Calculated properties

Q: What does ωB97M-V/SMD//B3LYP-D4 give for the HF2⁻-induced splitting of the Hf–O bond in a water-solvated hafnium silicate cluster (Hf(OSiH3)2(OH)-OSiH3) (3 extra explicit H2O, [etchant] = 1 M, incoming ligand coordinates to the metal first) (remark: this method missed its lab check; includes the metal's uptake of water; the metal may hold too few waters; forms with a further bridge, which can be much lower, were left out)?
A: The electronic energy of the third intermediate relative to the separated reactants (with the bond whole and a new group other than water on the metal) is -174.8 kJ/mol, the electronic energy of the fourth transition state relative to the separated reactants (Hf-O breaks) is -135.5 kJ/mol and the electronic energy of the product complex relative to the separated reactants is -177.9 kJ/mol.

Q: What does ωB97M-V/SMD//B3LYP-D4 give for Si-Ge bond breaking by H2O, with assistance from NH3, in the water-solvated Si(OH)3-GeH3 cluster model of SiGe (microsolvated by 3 extra waters, 1 mol/L etchant, associative route) (remark: this method missed its lab check)?
A: The electronic energy of the third intermediate relative to the separated reactants (with the bond broken and a new group on the center) is -73.1 kJ/mol, the electronic energy of the fourth transition state relative to the separated reactants (H transfer) is -46.6 kJ/mol and the electronic energy of the product complex relative to the separated reactants is -137.6 kJ/mol.